Computed values

Calculations on the aqueous Si-N bond scission in Si(SiH3)2(NH2)-NHSiH3, a silicon-rich nitride cluster, by H3PO4 (associative attack at 1 molar etchant, with 3 more water molecules included explicitly) with B3LYP-D4/C-PCM (remark: this method missed its lab check; rough, as its top isn't a saddle; ωB97M-V's Si-N barriers are far below those from measured etch rates) yield a Gibbs free energy increase at 25 °C between the two points that define the ωB97M-V barrier of 10.7 kJ/mol. With r2SCAN + T-matrix and Boltzmann transport, we obtain for a C interstitial defect in zinc-blende GaP in F-43m, cubic (1 × 10²⁰ cm⁻³ defects in the +1 charge state, 1 unpaired electron each, excluding scattering by free carriers) (remark: this method missed its lab check on dopants that give free carriers; the defect's scattering is probably a little low; leaves out scattering by the defect's spin or reorientation) a lattice thermal conductivity κ_L at 200 K of 51.5 W/m·K, a lattice thermal conductivity κ_L at 400 K of 28.6 W/m·K and a lattice thermal conductivity κ_L at 600 K of 20.6 W/m·K. Calculations on an O atom (neighbours Ga at 1.91 Å (which has 5 O), Ga at 2.13 Å (5 O), Ga at 2.23 Å (5 O), In at 2.25 Å (5 O)) in In-Ga-Zn oxide (amorphous, 4:2:3 metal atomic ratio) (defect-free quenched configuration #6, spectral broadening 1 eV, measured ZnO peak used as the energy calibration standard) with LAK with a full core hole on r2SCAN geometries (remark: not checked against measurements; a learned potential made the glass) yield a cross section at the 1st of 3 maxima in the O K-edge NEXAFS spectrum of 1.25 Mb, a maximum cross-section σ_max of O K-edge absorption peak 2 of 3 of 0.57 Mb and a σ_abs at the 3rd of 3 O K-edge peaks of 0.70 Mb. With HSE06 ΔSCF on r2SCAN geometries, we obtain for a Zn atom (neighbours O at 1.91, 1.97, 1.98 and 2.04 Å; nearest metal Zn at 2.77 Å; 3.56 Å from the defect) at interstitial H (charge +1; as a hydroxyl; nearest metals Ga at 2.5 Å, Zn at 2.6 Å, Zn at 2.7 Å, Ga at 2.8 Å and Zn at 3.0 Å) in amorphous gallium-zinc oxide (1:2 Ga:Zn) (remark: not checked against measurements; a learned potential made the glass; includes a lasting rearrangement of the glass; without the cell's charged background, about 0.2 eV higher per unit of positive charge) a Zn 2p chemical shift in binding energy, referenced to the average of all Zn sites in the defect-free film of -0.23 eV. With PBE0-D3(BJ)//ωB97X-D3(BJ), we obtain for the initial complex formed between Ta(CH3O)5 and HCOOH in the gas phase before protolytic cleavage to Ta(CH3O)4(HCOO) and CH3OH (multiplicity = 1) (remark: not checked against measurements) an enthalpy minus the summed enthalpies of the isolated reactants, all at 298 K of -38.2 kJ/mol. With r2SCAN+rVV10, we obtain for a cluster of 2 manganese atoms on bare NiSi(010), Pnma setting with b the shortest axis (lowest-energy motif found, surface reactions not excluded) (remark: this method missed its lab check; may include a change of the surface itself; it reacts with the surface, and a lower structure may well be missing; the thin slab distorts; the surface is metastable, as it has a lower form) an energy per atom to break the cluster up completely into isolated adatoms on the surface of -0.03 eV and a binding energy per atom relative to free atoms (positive = bound) of 3.90 eV. Calculations on a Ga atom (bonded to 4 O; 3.04 Å from the defect) at an O vacancy (charge 0; the missing O was bonded to 1 In and 2 Ga; nearest metals Ga at 1.6 Å, Ga at 2.1 Å, In at 2.2 Å, Ga at 3.0 Å and Ga at 3.3 Å) in amorphous indium-gallium oxide (1:5 In:Ga) with LAK on r2SCAN geometries (remark: such values missed their lab check; a learned potential made the glass) yield a ⁷¹Ga C_Q of -15.6 MHz. With PBEsol on HSE06 geometries, we obtain for the Ta-H pair (Ta_Hf–H_i) in baddeleyite-type HfO2 (charge -1, spin 1/2, about C1 symmetry, nucleus: Hf with 7 O at 2.06 to 2.23 Å, 3.95 Å from the atom with the most spin) (remark: hardly checked against measurements for such a metal; the isotropic part lacks core polarization) a Hf-177 isotropic HFCC of 8.90 MHz and a ¹⁷⁷Hf dipolar HFC A_dip (A∥ = A_iso + 2A_dip) of 0.45 MHz. With r2SCAN+rVV10, we obtain for a C atom (bonded to 3 H and N; one of 8 alike) of intact adsorbed Sn(NMe2)4 on Ge(100)-p(2×2) (clean, buckled dimers) (areal coverage of 0.78 per square nanometer) (remark: at best metastable, as a reacted form is lower) a shortest C–H bond of 1.09 angstrom, a d_max(C–H) of 1.10 angstrom, an internuclear distance of the carbon-nitrogen bond of 1.45 angstrom and a perpendicular height above the outermost heavy atom of the adsorbate-free substrate of 4.5 angstrom. Calculations on an O atom (bonded to 1 N at 1.39 Å and 2 Ga at 1.92 to 2.02 Å; bonded to the added N; 1.9 Å into the amorphous In3GaZn2O8 from the interface) at an O vacancy with added NH (charge +6; 0.6 Å into the amorphous In3GaZn2O8 from the interface) in a stack of a-Al2O3/a-In3GaZn2O8 stack with HSE06 ΔSCF (remark: atoms' shifts narrowly missed their lab check; one small model of the interface; includes a wider rearrangement of the stack; an unsure alignment; atoms move off their sites; the passivant doesn't stay bonded at the defect) yield an O 1s BE shift (reference: mean peak position inside the amorphous In3GaZn2O8, defect absent) of 4.47 eV. Calculations on the gas-phase oxidative addition Rh(C2H4)(acac) + CH3OH → RhH(C2H4)(CH3O)(acac) (acac: acetylacetonate) with PBE0-D3(BJ)//ωB97X-D3(BJ) (remark: the same calculation in ωB97M-V missed its lab check on activation energies) yield an enthalpic barrier at 298 K from infinitely separated reactants along the singlet reaction path of 4.1 kJ/mol. Calculations on the C-C pair (C_O–C_O) in alpha-Al2O3 (defect charge -1, electron spin 1/2, point symmetry ~C1) with r2SCAN on HSE06 geometries yield a N↑ − N↓ summed over all Al atoms of 0.17 electrons, a N↑ − N↓ summed over all C atoms of 0.70 electrons and a N↑ − N↓ summed over all O atoms of 0.13 electrons.